When CuAg4Ba2Ge3 (P-4m2, No. 115) is calculated with r²SCAN, the reflectance at 589 nm is 55.67 %, the refractive index at 589 nm is 2.108, the extinction coefficient at 589 nm is 3.060, the refractive index at 193 nm is 1.229 and the extinction coefficient at 193 nm is 1.732.
We ran r2SCAN-L on Pt7Ta (C2/m, No. 12) and found that its reflectance at 589 nm is 66.58 %, its refractive index at 589 nm is 3.293, its extinction coefficient at 589 nm is 4.581, its refractive index at 193 nm is 1.398 and its extinction coefficient at 193 nm is 1.797.
We ran r2SCAN+rVV10 on Pd5PbAs (P4/mmm) and found that its reflectance at 589 nm is 62.95 %, its refractive index at 589 nm is 2.818, its extinction coefficient at 589 nm is 3.981, its refractive index at 193 nm is 1.588 and its extinction coefficient at 193 nm is 1.730.
We ran SCAN+rVV10 on In2Hf3 (R-3m, No. 166) (at 2 GPa) and found that its reflectance at 589 nm is 52.13 %, its refractive index at 589 nm is 3.543, its extinction coefficient at 589 nm is 2.995, its refractive index at 193 nm is 1.472 and its extinction coefficient at 193 nm is 2.407.